Computed values

r²SCAN+rVV10 gives dicarbonyl(cyclopentadienyl)(ethyl)ruthenium adsorbed on W(110) (clean surface) (1.13 nm² supercell) an adsorption energy of the intact molecule, negative when bound of -4.51 eV. r²SCAN+rVV10 predicts that H2 adsorbed on a full inhibitor layer of butanethiol (bound by BuSH + OH* → C4H9S* + H2O; 3.1 per nm²) on a-Ta2O5 with a surface OH coverage of 4.7 per nm² (1.27 nm² supercell) (remark: this method missed its lab check on layers' densities and losses; one patch of a glass that a learned potential made; the slab has a lower form) has an adsorption energy of the intact molecule, negative when bound of -0.06 eV.